DFT results

We ran PBEsol on a neutral Mg-on-Pd antisite (next to 8 Mg and 6 Pd) in Mg3HfPd4 in P4/mmm (32-atom cell) and found that its density of states N(E) averaged over approximately E_F ± 0.4 eV is 0.473 states/eV per atom. We ran PBEsol on Rh-site Ir (Ir_Rh) (next to 1 Au and 6 La) in rhombohedral Au1 Co1 La6 Rh2 in R3 (1 in 8) and found that its density of states N(E) averaged over approximately E_F ± 0.4 eV is 0.839 states/eV per atom. We ran r2SCAN on hexagonal As2 Ni1 Y2 in P63/mmc and found that its density of states N(E) averaged over approximately E_F ± 0.4 eV is 0.267 states/eV per atom. We ran HSE12s on a neutral Bi monovacancy (V_Bi) in orthorhombic Au3 Bi1 Sr2 in Fmmm (36-atom cell) and found that its density of states N(E) averaged over approximately E_F ± 0.4 eV is 0.335 states/eV per atom. When rhombohedral Cr1 Sb3 Se8 in R-3m is calculated with mBEEF, the density of states N(E) averaged over approximately E_F ± 0.4 eV is 0.296 states/eV per atom, the spin polarisation in the vicinity of the Fermi level is -4.08 % and the largest local magnetic moment (spin contribution) is 2.957 μB. We ran LDA on a neutral Ge-on-C antisite (Ge_C) in tetragonal ordered Sn0.5Ge3.5C in I-4m2 (50-atom cell) and found that its density of states N(E) averaged over approximately E_F ± 0.4 eV is 0.208 states/eV per atom. We ran HSE06 on a neutral Zn monovacancy (V_Zn) in orthorhombic Mn1 Se4 Sn1 Zn1 in Imma (28-atom cell) and found that its density of states N(E) averaged over approximately E_F ± 0.4 eV is 0.150 states/eV per atom, its spin polarisation in the vicinity of the Fermi level is 90.81 %, its net magnetic moment of the simulation cell (spin only) is 17.95 μB and its largest local magnetic moment (spin contribution) is 4.482 μB. When Fe substituting for Pt in PtTe2 in P-3m1 (1 in 9) is calculated with LDA, the density of states N(E) averaged over approximately E_F ± 0.4 eV is 0.433 states/eV per atom. When a neutral Al-on-Ti antisite in TiNbCo4Al2 in P-4m2 (32-atom cell) is calculated with HSE06, the density of states N(E) averaged over approximately E_F ± 0.4 eV is 0.530 states/eV per atom. We ran PBEsol on a neutral S monovacancy (V_S) in rhombohedral S1 Sb1 Sc2 in R3m (28-atom cell) and found that its density of states N(E) averaged over approximately E_F ± 0.4 eV is 0.697 states/eV per atom. When As-site Ni (Ni_As) (site 1 of 2) in hexagonal As3 Sc4 Te1 in P63/mmc (1 in 18) is calculated with BEEF-vdW, the density of states N(E) averaged over approximately E_F ± 0.4 eV is 0.387 states/eV per atom. When a neutral Ag vacancy in Ag4Cu in C2/m (30-atom cell) is calculated with LDA, the density of states N(E) averaged over approximately E_F ± 0.4 eV is 0.276 states/eV per atom. We ran r2SCAN on Ta substituting for W in RbWCl6 in R-3m (1 in 4) (remark: doubtful: the cells may be in different spin or electronic states, so their differences needn't come from the stated change) and found that its density of states N(E) averaged over approximately E_F ± 0.4 eV is 0.705 states/eV per atom. When a neutral Al monovacancy (V_Al) (site 3 of 3) in tetragonal Ag3 Al4 Mg1 Sr2 in P-4m2 (30-atom cell) is calculated with vdW-DF-C09, the density of states N(E) averaged over approximately E_F ± 0.4 eV is 0.516 states/eV per atom. When a neutral C interstitial in ZrCr6Ge6 in P6/mmm (39-atom cell) is calculated with r2SCAN+rVV10, the density of states N(E) averaged over approximately E_F ± 0.4 eV is 0.715 states/eV per atom. When a neutral Ag monovacancy (V_Ag) (next to 6 Ag and 8 Ca) in rhombohedral Ag3 Ca4 Ge1 in R-3m (32-atom cell) is calculated with mBEEF, the density of states N(E) averaged over approximately E_F ± 0.4 eV is 0.410 states/eV per atom. We ran HSE06 on the neutral O self-interstitial (O_i) in tetragonal Mo1 O12 W4 in I4/mmm (34-atom cell) and found that its density of states N(E) averaged over approximately E_F ± 0.4 eV is 0.196 states/eV per atom, its spin polarisation in the vicinity of the Fermi level is -21.43 % and its largest local magnetic moment (spin contribution) is 1.220 μB. We ran HSE06 on a neutral Nb-on-Hf antisite (Nb_Hf) in tetragonal Al1 Hf2 Nb1 in P4/mmm (32-atom cell) and found that its density of states N(E) averaged over approximately E_F ± 0.4 eV is 0.693 states/eV per atom. We ran LDA on a neutral N interstitial in BaAgGa6 in P4/mmm (32-atom cell) (remark: doubtful: the average over energy may be far from the value at the Fermi level itself, and can even change the other way) and found that its density of states N(E) averaged over approximately E_F ± 0.4 eV is 0.282 states/eV per atom. We ran HSE06 on a neutral Ru monovacancy (V_Ru) in rhombohedral Fe1 La2 Ru3 in R-3m (24-atom cell) and found that its density of states N(E) averaged over approximately E_F ± 0.4 eV is 0.569 states/eV per atom, its spin polarisation in the vicinity of the Fermi level is -16.55 %, its net magnetic moment of the simulation cell (spin only) is 10.28 μB and its largest local magnetic moment (spin contribution) is 3.257 μB. When Ta-site Zr (Zr_Ta) (site 2 of 2) in orthorhombic C4 Hf1 Nb1 Ta2 in Pmm2 (1 in 8) is calculated with TASK, the density of states N(E) averaged over approximately E_F ± 0.4 eV is 0.284 states/eV per atom. When Hf substituting for Ca in Ba2CaMg3 in P4/mmm (1 in 4) is calculated with rMS-RPBEl, the density of states N(E) averaged over approximately E_F ± 0.4 eV is 0.960 states/eV per atom. We ran PBEsol on CaAg2Ga2 in I4/mmm and found that its density of states N(E) averaged over approximately E_F ± 0.4 eV is 0.480 states/eV per atom. We ran HSE06 on Ir-site Co (Co_Ir) (site 2 of 3) in orthorhombic Fe1 Ir4 P3 Y2 in C222 (1 in 12) and found that its density of states N(E) averaged over approximately E_F ± 0.4 eV is 0.275 states/eV per atom, its spin polarisation in the vicinity of the Fermi level is -7.38 %, its net magnetic moment of the simulation cell (spin only) is 8.751 μB and its largest local magnetic moment (spin contribution) is 3.119 μB. We ran PBEsol+U on C-site Cl (Cl_C) in rhombohedral Ni3C (trinickel carbide) in R-3c (25% Cl) and found that its density of states N(E) averaged over approximately E_F ± 0.4 eV is 0.437 states/eV per atom. We ran PBEsol on Be substituting for Al in C11b Cr2Al in I4/mmm (11.1% Be) and found that its density of states N(E) averaged over approximately E_F ± 0.4 eV is 0.778 states/eV per atom. We ran PBEsol on a neutral P interstitial in LaHfP2 in R-3m (28-atom cell) and found that its density of states N(E) averaged over approximately E_F ± 0.4 eV is 0.365 states/eV per atom. When Sb substituting for Sn (site 1 of 3) in TiFe6Sn6 in P6/mmm (1 in 18) is calculated with PBEsol (remark: not the ground state), the density of states N(E) averaged over approximately E_F ± 0.4 eV is 0.862 states/eV per atom, the spin polarisation in the vicinity of the Fermi level is -26.90 %, the net magnetic moment of the simulation cell (spin only) is 38.86 μB and the largest local magnetic moment (spin contribution) is 2.152 μB. We ran PBEsol on Mg-site Ag (Ag_Mg) in tetragonal Au2 Mg1 Mn1 in P4/mmm (1 in 8) and found that its density of states N(E) averaged over approximately E_F ± 0.4 eV is 0.424 states/eV per atom, its spin polarisation in the vicinity of the Fermi level is -29.71 %, its net magnetic moment of the simulation cell (spin only) is 32.62 μB and its largest local magnetic moment (spin contribution) is 3.963 μB. We ran MS2 on Cu-site Mg (Mg_Cu) in C16 Al2Cu (25% Mg) and found that its density of states N(E) averaged over approximately E_F ± 0.4 eV is 0.306 states/eV per atom. We ran WC on monoclinic Cu3 O4 Ti1 in Cm and found that its density of states N(E) averaged over approximately E_F ± 0.4 eV is 0.508 states/eV per atom. We ran r2SCAN on Si substituting for Al in MnAl in Pm-3m (1 in 16) and found that its density of states N(E) averaged over approximately E_F ± 0.4 eV is 0.532 states/eV per atom, its spin polarisation in the vicinity of the Fermi level is -39.76 %, its net magnetic moment of the simulation cell (spin only) is 51.27 μB and its largest local magnetic moment (spin contribution) is 3.344 μB.